First-principles data

With r²SCAN ΔSCF on r²SCAN+rVV10 geometries, we obtain for a surface Al atom (bonded to 4 O, and to C of the adsorbate; 0.9 Å below the adsorbate-free surface's top heavy atom) beside reacted AlMe3 (split into C2H6Al (on Al and O) and CH3 (on Al)) on bare amorphous Al2O3 (coverage 0.90 per nm²) (remark: its lab check passed, but had no case like this; one small patch, and a learned potential made the glass; its calibration, in a metal, may not carry over; other products may be lower) an Al 2p3/2 core ionization energy (relative to the vacuum level of the surface with no adsorbate, calibrated using one experimental peak) of 79.62 eV.
With B2GP-PLYP-D3(BJ)//ωB97X-D3(BJ), we obtain for the gas-phase dissociative electron attachment e⁻ + AsCl2(SH) → AsCl2⁻ + SH (remark: not checked against measurements; a ground state's spin is unsure) a thermochemical threshold at 0 K of 0.75 eV.
With transition-state theory on r²SCAN+rVV10, we obtain for the reaction Sn (adatom) + Ga (top layer) → Sn (top layer) + Ga (adatom) (an adatom's exchange into the top layer) on clean (110) surface of GaSb (cell cross-section 1.58 nm² parallel to the surface) (remark: not checked against measurements) a log10 of the rate constant in s⁻¹ at 400 °C of 4.9, a log10 of the rate constant in s⁻¹ at 550 °C of 6.3 and a log10 of the rate constant in s⁻¹ at 700 °C of 7.3.
With RPBE//rev-vdW-DF2, we obtain for the reaction Ru(EtCp)(dmpd)* + O* → Ru(EtCp)* + CH3C(CH2)CHC(CH3)CH2O* on Ru(0001) (dmpd: 2,4-dimethylpentadienyl) (remark: this method puts whole depositions too far uphill; an adsorbed state has a lower form, perhaps behind a barrier) a Δ<sub>r</sub>E for separately adsorbed species of -0.97 eV.